Calculated properties

Within r²SCAN+rVV10, a bilayer of MoSSe (S-Mo-Se from the bottom) with its upper layer shifted 1/6 of the cell's long diagonal from AbA AbA stacking (sites lettered from the bottom, anions in capitals, AbA BcB is at 1/3) (remark: not checked against measurements) is found to have an energy relative to AbA BcB stacking of 46.58 meV per unit cell, an interlayer spacing between the facing atomic planes of 3.527 Å and an electrostatic potential step (vacuum above minus below) of 1400.5 mV. Within RPBE//rev-vdW-DF2, cyclo[C(CHCH3)CHCHCHCH] adsorbed on Al-terminated RuAl(100) (remark: the same calculation in rev-vdW-DF2 missed its lab check on binding energies) is found to have a harmonic free energy of adsorption at 10 Pa (200 °C) of 0.00 eV, a harmonic free energy of adsorption at 10 Pa (300 °C) of 0.29 eV and a harmonic free energy of adsorption at 10 Pa (400 °C) of 0.58 eV. SiO2 in P3_121 (low-quartz structure, shear plane (10-11), shear direction [-12-10], all other stresses zero) was studied in r²SCAN (remark: the indices depend on the axes' setting, which may be turned 180° about c from the usual one), where its strain normal to the plane (at 1.4% shear strain) equals 0.0 %, its strain normal to the plane (at 3.5% shear strain) equals -0.1 %, its strain normal to the plane (at 7% shear strain) equals -0.4 %, its strain normal to the plane (at 10.5% shear strain) equals -0.7 %, its strain normal to the plane (at 14% shear strain) equals -1.1 % and its strain normal to the plane (at 17.5% shear strain) equals -1.5 %. Within optB88-vdW//rev-vdW-DF2, the decomposition of adsorbed Ta(N(CH3)2) to an adsorbed Ta atom and adsorbed N(CH3)2 on the Si-terminated (10-12) surface of TaSi2 (remark: this method puts whole depositions too far uphill) is found to have a reaction energy (each species adsorbed separately) of 0.67 eV. Within rev-vdW-DF2, a 6-atom Sb cluster on monolayer WS2 (lowest form found, unreacted with the surface) (remark: the same calculation in r2SCAN+rVV10 missed its lab check) is found to have a binding energy per atom against isolated adatoms (positive if bound) of 2.23 eV, an energy to detach one atom as an isolated adatom of 2.70 eV, a binding energy per atom against free atoms (positive if bound) of 2.52 eV, an energy to split into adsorbed clusters of 4 and 2 atoms of 1.17 eV and an energy to split into adsorbed clusters of 3 and 3 atoms of 2.49 eV. Within r²SCAN, an interstitial O2 molecule in amorphous In-Ga oxide (In:Ga = 1:1) (mean over sites beside voids) (remark: a learned potential made the glass; not checked against measurements, and a related check on crystals missed) is found to have an effective correlation energy U of 0.15 eV. a-RhSi (liquid-quenched, without atomic vibrations) was studied in r²SCAN + Kubo-Greenwood on PBEsol geometries (remark: this method missed its lab check on glasses; the true value may be far higher, owing to localization; not fully relaxed; a learned potential made the glass), where its residual resistivity equals 328 μΩ cm. An O atom (bonded to 1 In, 1 Ga and 2 Zn; 3.43 Å from the defect) at interstitial H (charge +1; as a hydroxyl; nearest metals Ga at 2.6 Å, In at 2.6 Å, Zn at 2.6 Å, Zn at 2.9 Å and Ga at 3.2 Å) in amorphous InGaZnO4 was studied in r²SCAN (remark: such values missed their lab check; a learned potential made the glass; includes a lasting rearrangement of the glass), where its quadrupole coupling C_Q of ¹⁷O equals 3.23 MHz and its field-gradient asymmetry η equals 0.55.